Calculated properties

When CuBC4N4 (space group P-43m) (-4.5% axial strain in the [001] direction) is calculated with DFT (PBEsol), the energy relative to the unstrained structure is 1.366 meV atom⁻¹ and the σ_uniaxial (tensile > 0) is -0.593 GPa.

When Cs4TlI4Cl (space group I4) (+0.8% axial strain in the [100] direction) is calculated with PET-OMAD-S (machine-learned potential), the energy relative to the unstrained structure is 0.150 meV atom⁻¹ and the σ_uniaxial (tensile > 0) is 0.117 GPa.